Ba4Au2Sc2HfO8 [I4/mmm, #139]
functional: r2SCAN meta-GGA
remark: without LO-TO splitting
highest-frequency Γ mode without LO–TO splitting: 761 cm-1

Hf2GeSiO8 [I-4, #82]
functional: r2SCAN meta-GGA
remark: without LO-TO splitting
highest-frequency Γ mode without LO–TO splitting: 866 cm-1

YPaO4 [C2/m, #12]
functional: r2SCAN meta-GGA
remark: without LO-TO splitting
highest-frequency Γ mode without LO–TO splitting: 658 cm-1

Rb3Sc2AlF12 [P-1, #2]
functional: r2SCAN meta-GGA
remark: without LO-TO splitting
highest-frequency Γ mode without LO–TO splitting: 672 cm-1